According to r2SCAN, SnRu2Se2Cl4 (space group C2/m) has a calculated E_gap of 0.0 eV.
At the HSE06 level, rhombohedral perovskite cesium germanium chloride shows a calculated direct gap E_g^dir of 2.29 eV.
According to r2SCAN, K2CaBeP2 (space group Ibam) has a calculated direct gap E_g^dir of 2.08 eV.
According to r²SCAN+U, Ca5Mn3As2F10 (space group Cm) has a calculated E_gap of 0.8 eV.
According to r²SCAN+rVV10, Na2LaGdTe4 (space group Cccm) has a calculated density of 5.43 g/cm³, a decomposition energy ΔE_d (compound minus competing phases) of 22 meV per atom and a crystal binding energy relative to isolated atoms of 4.17 eV atom⁻¹.
According to r2SCAN, Li5Sn (space group Immm) has a volume per atom of 18 Å³/atom.
According to r2SCAN, CaBeF4 (calcium fluoroberyllate) (space group P2_1/c) has a volume per atom of 11 Å³/atom.
At the HSE06+D3 level, Mg3NiO4 (space group Pm-3m) shows a total magnetic moment per atom of 0.0 μB per atom.
According to r2SCAN, HgBr (mercurous bromide) (space group I4/mmm) has a clamped-ion dielectric permittivity ε(∞) of 5.82.
At the r2SCAN level, Eu2C6SF (space group P3m1) shows a calculated density of 5.24 g/cm³, a decomposition energy ΔE_d (compound minus competing phases) of 33 meV per atom, a crystal binding energy relative to isolated atoms of 6.50 eV atom⁻¹ and a N(E_F) of 0.22 per eV per atom.
At the r²SCAN+rVV10 level, LiRhSe2 (space group P-3m1) shows a calculated density of 6.27 g/cm³, a decomposition energy ΔE_d (compound minus competing phases) of -3 meV per atom and a crystal binding energy relative to isolated atoms of 4.07 eV atom⁻¹.
At the r2SCAN level, LuYWO6 (space group P-1) shows a calculated density of 8.29 g/cm³, a decomposition energy ΔE_d (compound minus competing phases) of 74 meV per atom and a crystal binding energy relative to isolated atoms of 6.95 eV atom⁻¹.